Simulation summary

rock-salt InAs (Fm-3m), neutral As vacancy, 32-atom cell | DFT-PBEsol | density of electronic states g(E) within roughly 0.4 eV on either side of the Fermi level: 0.454 states/eV per atom
ordered SnS1.5Se0.25Te0.25 (P3m1, no. 156), Al-on-Sn substitution (site 4 of 4), 1/16 substitution | DFT (LDA) | density of electronic states g(E) within roughly 0.4 eV on either side of the Fermi level: 0.261 states/eV per atom
ferrous molybdate (F-43m, no. 216), neutral Mo-on-Fe antisite defect, supercell of 24 atoms | DFT-HSE06 | density of electronic states g(E) within roughly 0.4 eV on either side of the Fermi level: 0.218 states/eV per atom | near-EF spin polarization: -98.65 % | net spin magnetic moment per cell: 12 μ_B | largest single-site spin moment (m_max): 3.488 μ_B
Ba3Cu3Si2 (R-3m, no. 166) | DFT-HSE06 | density of electronic states g(E) within roughly 0.4 eV on either side of the Fermi level: 0.345 states/eV per atom
gamma-TiAl (P4/mmm), Sb substituting for Ti, 1 in 16 | DFT-r2SCAN | density of electronic states g(E) within roughly 0.4 eV on either side of the Fermi level: 0.731 states/eV per atom
C2N3Nb2Ta3 (P3m1, no. 156) | TM | density of electronic states g(E) within roughly 0.4 eV on either side of the Fermi level: 0.456 states/eV per atom
C7Ta5Ti2 (R-3m, no. 166), Zr-on-Ti substitution, Zr doping level: 25% | BEEF-vdW | density of electronic states g(E) within roughly 0.4 eV on either side of the Fermi level: 0.300 states/eV per atom
Ca2RhZn3 (R-3m, no. 166), neutral missing Ca atom, supercell of 24 atoms | DFT-r2SCAN | density of electronic states g(E) within roughly 0.4 eV on either side of the Fermi level: 0.498 states/eV per atom
CuIn5Y (P4/mmm, no. 123), neutral In-on-Cu antisite defect, supercell of 28 atoms | N12 | density of electronic states g(E) within roughly 0.4 eV on either side of the Fermi level: 0.389 states/eV per atom
C2PSbSc4 (P-6m2, no. 187), Sn-on-Sb substitution, 1/4 substitution | DFT (LDA) | density of electronic states g(E) within roughly 0.4 eV on either side of the Fermi level: 0.255 states/eV per atom
AgBaIn6 (P4/mmm, no. 123), neutral Ba-on-In antisite defect (next to 2 Ag and 3 In), supercell of 32 atoms | DFT-r2SCAN | density of electronic states g(E) within roughly 0.4 eV on either side of the Fermi level: 0.335 states/eV per atom
Se10Sn4Ta (P-3m1, no. 164), neutral missing Se atom (site 5 of 5), supercell of 45 atoms | r2SCAN+D3(BJ) (remark: doubtful: the cells may differ in a second way, such as a distortion that only some of them made, so their differences needn't come from the stated change) | density of electronic states g(E) within roughly 0.4 eV on either side of the Fermi level: 0.147 states/eV per atom
CuIn5Pd6 (C2/m, no. 12), neutral Cu-on-In antisite defect (site 3 of 3), supercell of 24 atoms | DFT-r2SCAN | density of electronic states g(E) within roughly 0.4 eV on either side of the Fermi level: 0.361 states/eV per atom
RuSiY (P4/nmm, no. 129), neutral interstitial Ru, supercell of 24 atoms | SCAN+rVV10 | density of electronic states g(E) within roughly 0.4 eV on either side of the Fermi level: 0.572 states/eV per atom
AgCu8In6Pd5Sn4 (Pm, no. 6) | DFT-r2SCAN | density of electronic states g(E) within roughly 0.4 eV on either side of the Fermi level: 0.358 states/eV per atom
Mo2WPt6Ni3 (Cmmm) | rev-vdW-DF2 | density of electronic states g(E) within roughly 0.4 eV on either side of the Fermi level: 1.121 states/eV per atom
ordered Hf0.5Ti0.5In0.5Al0.5 (P4mm, no. 99), Nb-on-Hf substitution, 1/8 substitution | DFT-PBEsol | density of electronic states g(E) within roughly 0.4 eV on either side of the Fermi level: 0.737 states/eV per atom
In4Pd5Pt4 (P-1, no. 2), Pb-on-In substitution (site 2 of 2), 1/8 substitution | DFT-HSE06 | density of electronic states g(E) within roughly 0.4 eV on either side of the Fermi level: 0.341 states/eV per atom
In2La6O (Fm-3m, no. 225), neutral missing In atom, supercell of 36 atoms | r2SCAN+SOC | density of electronic states g(E) within roughly 0.4 eV on either side of the Fermi level: 1.090 states/eV per atom
N3Ti4 (I4/mmm, no. 139), neutral missing Ti atom (5-fold site), supercell of 35 atoms | DFT-PBEsol | density of electronic states g(E) within roughly 0.4 eV on either side of the Fermi level: 0.565 states/eV per atom
Al6Ga2Ru (P31m, no. 157), neutral N interstitial, supercell of 27 atoms | DFT-PBEsol | density of electronic states g(E) within roughly 0.4 eV on either side of the Fermi level: 0.308 states/eV per atom
Ag7Al (Fm-3m) | DFT-HSE06 (remark: doubtful) | density of electronic states g(E) within roughly 0.4 eV on either side of the Fermi level: 0.199 states/eV per atom
C6MoN2Ti6V (Pm, no. 6) | DFT-PBEsol | density of electronic states g(E) within roughly 0.4 eV on either side of the Fermi level: 0.350 states/eV per atom | highest Γ-point phonon frequency of the simulation cell: 745.9 cm⁻¹ | mixing energy relative to Ti3MoC3N and Ti3VC3N in the R3m structure: -0.784 meV per atom
CoNa2Se2 (Ibam, no. 72), Cr-on-Co substitution, 1/6 substitution | DFT-PBEsol (remark: not the ground state) | density of electronic states g(E) within roughly 0.4 eV on either side of the Fermi level: 0.645 states/eV per atom | near-EF spin polarization: -43.93 % | net spin magnetic moment per cell: 12.91 μ_B | largest single-site spin moment (m_max): 2.064 μ_B
Pd4Sc5Si6 (C2/m, no. 12) | DFT-HSE06 | density of electronic states g(E) within roughly 0.4 eV on either side of the Fermi level: 0.214 states/eV per atom
C8Si5Ta3 (P3m1, no. 156), Nb-on-Ta substitution (site 1 of 3), Nb doping level: 11.1% | DFT-r2SCAN | density of electronic states g(E) within roughly 0.4 eV on either side of the Fermi level: 0.285 states/eV per atom
Sc3Ni2Ga (P4/mmm), Co substituting for Ni, 1 in 8 | DFT (LDA) | density of electronic states g(E) within roughly 0.4 eV on either side of the Fermi level: 0.693 states/eV per atom
HfNbO4 (P-421m, no. 113) | MS-B86bl | density of electronic states g(E) within roughly 0.4 eV on either side of the Fermi level: 0.561 states/eV per atom
ordered La2AsTe0.5S0.5 (Imma, no. 74) | HISS | density of electronic states g(E) within roughly 0.4 eV on either side of the Fermi level: 0.320 states/eV per atom
AgCuHf (P4/mmm, no. 123) | DFT-PBEsol | density of electronic states g(E) within roughly 0.4 eV on either side of the Fermi level: 0.474 states/eV per atom
Y2PtAl (P4/mmm), neutral Al vacancy, 32-atom cell | r2SCAN+SOC | density of electronic states g(E) within roughly 0.4 eV on either side of the Fermi level: 0.478 states/eV per atom
ordered W0.5Mo0.5S0.5Te1.5 (Pm, no. 6), Cl-on-Te substitution (site 3 of 6), 1/12 substitution | rVV10 | density of electronic states g(E) within roughly 0.4 eV on either side of the Fermi level: 0.358 states/eV per atom